formula & system & method & remark & result \\
\hline
hfac (hexafluoroacetylacetonate) H-loss step Ir(hfac)(CO)2* → Ir(CF3C(O)CC(CF3)O)(CO)2* + H* on Ir(211) precovered with 7.7 CO per nm² & 1.82 nm² cell, hfac: hexafluoroacetylacetonate & rev-vdW-DF2 & - & C–H distance in the transition state, breaking bond 1.58 Å; magnitude of the imaginary vibrational wavenumber at the saddle point, slab kept rigid 829 1/cm; transition-state net Bader charge of the adsorbate -0.51 e; zero-point energy contribution to the forward activation barrier -0.16 eV \\
Cu(acac)2* → Cu(CH3C(O)CHC(CH2)O)(acac)* + H* on θ-CuAl2(001)-Al/CH3CH(CH2)CH3 (1.6 CH3CH(CH2)CH3 per nm²) & 1.83 nm² cell, acac: acetylacetonate & rev-vdW-DF2 & the surface itself rearranges; counts from the reactant's rearranged layer & C–H distance in the transition state, breaking bond 1.71 Å; magnitude of the imaginary vibrational wavenumber at the saddle point, slab kept rigid 882 1/cm; transition-state net Bader charge of the adsorbate -4.37 e; zero-point energy contribution to the forward activation barrier -0.18 eV \\
surface dissociation step C2H5* + * → CH3CH* + H* on Al/Ru-terminated RuAl(110) & - & rev-vdW-DF2 & - & C–H distance in the transition state, breaking bond 1.57 Å; magnitude of the imaginary vibrational wavenumber at the saddle point, slab kept rigid 786 1/cm; transition-state net Bader charge of the adsorbate -0.51 e; zero-point energy contribution to the forward activation barrier -0.12 eV \\
Ni(iPr-amd)2* → Ni(CH3CH(CH2)NC(CH3)NCH(CH3)CH3)(iPr-amd)* + H* on Al/Ni-terminated NiAl(110) at a C2H5 precoverage of 4.9 nm⁻² & 1.64 nm² cell, iPr-amd: N,N'-diisopropylacetamidinate & rev-vdW-DF2 & the barrier may be too high, as the path starts above the reactants' lowest state & C–H distance in the transition state, breaking bond 1.72 Å; magnitude of the imaginary vibrational wavenumber at the saddle point, slab kept rigid 938 1/cm; transition-state net Bader charge of the adsorbate -0.28 e; zero-point energy contribution to the forward activation barrier -0.17 eV \\
CH3C(O)2CHC(CH3)O* + O* → CH3C(O)2CHC(CH2)O* + OH* on Rh(100) & - & rev-vdW-DF2 & a lower path, on which other bonds change too, may exist & C–H distance in the transition state, breaking bond 1.36 Å; length of the forming H-O bond in the transition state 1.38 Å; magnitude of the imaginary vibrational wavenumber at the saddle point, slab kept rigid 1469 1/cm; transition-state net Bader charge of the adsorbate -1.91 e; zero-point energy contribution to the forward activation barrier -0.12 eV \\
the reaction CH3N(CH2)CHCH(O)N(CH3)CH3* → CH3N(CH)CHCH(O)N(CH3)CH3* + H* on Co(0001) & - & rev-vdW-DF2 & - & C–H distance in the transition state, breaking bond 1.62 Å; magnitude of the imaginary vibrational wavenumber at the saddle point, slab kept rigid 831 1/cm; transition-state net Bader charge of the adsorbate -1.05 e; zero-point energy contribution to the forward activation barrier -0.12 eV \\
step CH3CH(CH3)OH* → CH3C(CH3)OH* + H* on TMM-precovered Ru(0001) (2.9 TMM/nm²) & 1.02 nm² cell, tmm: trimethylenemethane & rev-vdW-DF2 & - & C–H distance in the transition state, breaking bond 1.58 Å; magnitude of the imaginary vibrational wavenumber at the saddle point, slab kept rigid 944 1/cm; transition-state net Bader charge of the adsorbate -0.14 e; zero-point energy contribution to the forward activation barrier -0.16 eV \\
decomposition of surface-bound CH3OH to surface-bound CH2OH and H on Mo(110) with 4.5 coadsorbed N(CH3)2 per nm² & lateral cell area: 1.12 nm² & rev-vdW-DF2 & the layer rearranges into a higher form than its reference, and a lower one may exist & C–H distance in the transition state, breaking bond 1.55 Å; magnitude of the imaginary vibrational wavenumber at the saddle point, slab kept rigid 912 1/cm; transition-state net Bader charge of the adsorbate -0.41 e; zero-point energy contribution to the forward activation barrier -0.24 eV \\